Calculated properties

r²SCAN run on Nb5Ba6S17 (space group P1) finished: largest site-resolved magnetic moment = 0.20 μ_B, magnetization = 0.00 T, energy gain of the FM state over the most stable alternative spin configuration = -6 meV per magnetic atom
DD-r2SCANH with spin-orbit coupling run on scheelite-type MoSrO4 finished: excess of the smallest direct bandgap over the fundamental bandgap at the DD-r2SCANH level = 0.00 eV
r2SCAN+rVV10 run on ordered CdSn0.5Ge0.5As2 (space group I-4) finished: shear modulus G = 28 GPa, Young's modulus of elasticity = 72 GPa
r²SCAN run on Sn3Pb3Mn10 (10-12) surface (space group P-62m) finished: WF = 4.13 eV